We ran PBEsol on the band of the Si-O stretch of OH bonded to Si (mixed with the bend of OH bonded to Si; motion of the slab's own bonds; the higher in wavenumber of 2 such; 5 modes per cell) at the reacting site before the step B-O-H* + HfCl4 → B-O-HfCl3* + HCl (earlier: BCl3 binds at O-H and loses Cl as HCl, then H2O replaces the grafted group's Cl with OH, releasing HCl (twice)) on hydroxylated (101) face of α-cristobalite SiO2 with 4.9 OH nm⁻² present as single silanols (slab model with a cell area of 1.6 nm²) and found that its average bond length for the stretching mode is 1.629 Å.